Computed values

strontium lead sulfide (SrPb<sub>3</sub>S<sub>4</sub>) [Cmmm, no. 65], (100) surface / r2SCAN+rVV10 / specific surface energy 0.43 J m⁻²
Fe<sub>11</sub>Os<sub>5</sub> intermetallic [P4/mmm, no. 123], (110) surface / r²SCAN / specific surface energy 2.79 J m⁻²